Calculated properties

Ru2VSc(221) surface (space group P4/mmm, tetragonal) by r2SCAN meta-GGA -> surface energy 2.4 J/m2
Al13Li12O26 (space group R-3, rhombohedral) by r2SCAN meta-GGA -> net moment 0.0 μB/atom
Al3Ni(11-3) surface (space group C2/m, monoclinic), ISPIN = 1 by r2SCAN meta-GGA -> surface energy 1.2 J/m2
HfTa2Nb2W12Os2 (space group R-3m) by r2SCAN meta-GGA -> volume 16 Å³/atom
ScGe3 (space group Cmcm, orthorhombic) by DFT (PBEsol) -> density 6.08 g/cm³, energy above competing phases 13 meV/atom, states at Fermi level 0.34 per eV per atom
PtThY2 (space group Pnma, orthorhombic) by r2SCAN meta-GGA -> volume 29 Å³/atom
orthorhombic AlLuO3 by HSE06 hybrid DFT -> theoretical least direct gap 7.76 eV
BiKO3 (space group Fd-3m, cubic) by r2SCAN meta-GGA -> volume 17 Å³/atom